{"compound": "diamond cubic Si", "space_group": "Fd-3m", "system": "interstitial Fe next to interstitial H, charge 0, spin 3/2, about Cs symmetry", "method": "PBEsol on HSE06 geometries", "total spin-up minus spin-down population of the Fe atoms [electrons]": 2.16, "total spin-up minus spin-down population of the H atoms [electrons]": 0.02, "total spin-up minus spin-down population of the Si atoms [electrons]": 0.82}
{"compound": "MoPt2", "space_group": "#71", "system": "r²SCAN geometry, a < b < c setting", "method": "DFT-PBEsol", "remark": "the lattice has imaginary phonons at 295 K in one or more functionals", "ballistic conductance per unit area across the (001) plane [×10¹⁵ S/m²]": 0.618, "ballistic conductance per unit area across the (100) plane [×10¹⁵ S/m²]": 1.24, "ballistic conductance per unit area across the (010) plane [×10¹⁵ S/m²]": 0.762, "ballistic conductance per unit area across the (110) plane [×10¹⁵ S/m²]": 1.10, "ballistic conductance per unit area across the (101) plane [×10¹⁵ S/m²]": 1.19, "ballistic conductance per unit area across the (011) plane [×10¹⁵ S/m²]": 0.734}
{"compound": "Ba-doped polar orthorhombic HfO2 (Pca2₁) with Ba on 3.12% of cation sites and charge-compensating vacancies on 1.56% of O sites", "system": "film orientation (001), +3% biaxial strain, Hf31BaO63 simulation cell, one quasi-random structure", "method": "r2SCAN+rVV10", "cell volume divided by the number of cation sites [Å3]": 34.94, "mean displacement of the anions along the polar axis from the cubic fluorite positions [angstrom]": 0.237, "half the trace of the in-plane stress tensor (tensile positive) [GPa]": 10.5}
{"compound": "hydroxylated monoclinic HfO2(-111), with 2.3 terminal OH and 2.3 bridging OH per nm², after replacing 4.6 OH per nm² by Cl", "system": "reaction OH(surface) + 1/2 Cl2(g) → Cl(surface) + 1/2 O2(g) + 1/2 H2(g), 1.31 nm² cell", "method": "HSE06//r2SCAN+rVV10", "remark": "not checked against measurements", "mean energy of reaction for building up this coverage from zero [eV]": 1.38}
{"compound": "gaseous GaFI", "system": "name: fluoroiodogallium", "method": "ωB97X-D3(BJ)", "harmonic frequency 1 of 3 (lowest to highest) [cm^-1]": 120, "harmonic frequency 2 of 3 (lowest to highest) [cm^-1]": 245, "harmonic frequency 3 of 3 (lowest to highest) [cm^-1]": 656}
{"compound": "amorphous Si3N4 with 4.3 NH2 and 4.3 NH per nm²", "system": "tricarbonyl(trimethylenemethane)ruthenium adsorbed on a full inhibitor layer of methanesulfonic acid (bound by MeSO3H + NH2* → CH3SO3* + NH3; 3.4 per nm²), 1.16 nm² cell", "method": "optB88-vdW//r2SCAN+rVV10", "remark": "not checked against measurements; one patch of a glass that a learned potential made; the slab has a lower form", "molecular E_ads, negative for exothermic adsorption [eV]": -0.81}
{"compound": "a Si dangling bond (backed by two O and one Ge) with added F near the interface of SiO2 on Ge(001)", "system": "1.1 Å into the amorphous SiO2 from interface 2", "method": "DFT-HSE06", "remark": "one site in one model; a nearby site is lower; a lower state of another sort isn't counted; the site was built around H, so may be tight; a lower structure may be missing; not checked against measurements", "detachment energy of fluorine as a free atom, with the charge state staying at 0 [eV]": 6.42}
{"compound": "amorphous oxide with a metal composition of In:Ga:Zn = 5:1:6", "system": "In atom (bonded to 5 O; 2.49 Å from the defect) at interstitial H (charge -1; as H on metal; nearest metals In at 1.9 Å, Zn at 1.9 Å, Zn at 2.4 Å, In at 2.5 Å and Ga at 3.2 Å)", "method": "HSE06 on r2SCAN geometries", "remark": "such values missed their lab check, which had only other elements; a learned potential made the glass; usually not the lowest form at this charge", "C_Q(¹¹⁵In) [MHz]": 125}
{"compound": "InGaZnO4", "space_group": "#10", "system": "indium-site hafnium next to an oxygen interstitial (Hf(In)–O(i)), Ga and Zn ordered in rows, charge 0, spin 1/2, on the In site with 6 O at a mean 2.19 Å, about Cs symmetry, nucleus: In with 6 O at 2.09 to 2.25 Å, 4.45 Å from the atom with the most spin, mean of 2 alike", "method": "PBEsol on HSE06 geometries", "remark": "this charge is never the stable one", "CQ(¹¹⁵In) [MHz]": 220, "net spin within the atom's Voronoi cell [electrons]": 0.003}
{"compound": "one Sb atom on defect-free freestanding single-layer 1T-ZrS2", "method": "HSE06+rVV10 on r2SCAN+rVV10 geometries", "remark": "the same calculation in r2SCAN+rVV10 missed its lab check; may not be converged", "binding energy at the most stable site, relative to the free atom (positive = bound) [eV]": 0.39, "saddle-point energy for passing through, measured from the free-atom limit [eV]": 2.34}
{"compound": "monoclinic ZrO2", "system": "hydrogen in an interstitial position next to hydrogen in an interstitial position (H(i)–H(i)), charge +1, spin 1/2, about C1 symmetry, nucleus: Zr with 7 O at 2.04 to 2.32 Å, 4.0 Å from the atom with the most spin", "method": "r2SCAN on HSE06 geometries", "remark": "not checked against measurements; this charge is never the stable one", "e²qQ/h (⁹¹Zr) [MHz]": -27.9}
{"compound": "3C-SiC", "system": "silicon-site lithium (Li(Si)), neutral charge state, spin moment 3 μB, defect density 1×10²⁰ cm⁻³, within the RTA at 300 K", "method": "HSE06 (partly with r2SCAN force constants) + T-matrix and Boltzmann transport", "remark": "the same calculation in r2SCAN missed its lab check; leaves out scattering by the defect's spin or reorientation; may not be converged in the phonon mesh; the change in the bonds probably reaches beyond the atoms calculated; from a small supercell, whose images affect the defect strongly", "frequency at which the cumulative κL reaches 50% of its total [THz]": 2.6, "phonon MFP at 50% thermal conductivity accumulation [nm]": 1500}
{"compound": "amorphous SiOₓ with x = 1.75 (modelled as Si40O70)", "system": "reaction Si-O + HF → Si-F + H-O of one molecule with one Si-O bond, at one 1.63 Å bond picked for a low product, with the attacked Si bonded to 4 O, and the leaving O to 2 Si at an angle of 139° to the bond", "method": "PBE0-D3(BJ) on r2SCAN+rVV10 geometries", "remark": "not checked against measurements; the glass is a bond-switching model", "ΔE(free molecule + empty glass → pre-reaction complex) [eV]": -0.39}
{"compound": "clean Ru(0001) surface", "system": "band of the C-H stretch of CH3 bonded to three Ru (one mode per cell) at the reacting site before the step Me* + H* → CH4 (earlier: CH4 dissociates at a bond to H), cell area 1.0 nm²", "method": "rev-vdW-DF2", "remark": "such values missed their lab check in r2SCAN+rVV10", "band position (harmonic approximation) [cm^-1]": 2849}
{"compound": "gaseous AlBr3(C2H4)⁻", "system": "doublet, anion of: tribromo(ethylene)aluminium", "method": "ωB97X-D3(BJ)", "distance from central Al to ligand Br [angstrom]": 2.336, "shortest Al–C bond length (central atom to ligand) [angstrom]": 1.990, "maximum centre-to-ligand Al–C distance [angstrom]": 2.832, "min ∠Br-Al-Br [°]": 108, "widest Br–Al–Br angle [°]": 109, "smallest Br-Al-C2H4 angle [degrees]": 101}
{"compound": "gaseous NiBr2⁺", "system": "doublet, rearranged, cation of: nickel dibromide", "method": "r2SCAN-D4//ωB97X-D3(BJ)", "remark": "a ground state's spin is unsure; an electronic state is unsure", "quartet–doublet electronic energy gap (EQ − ED) [eV]": -0.31}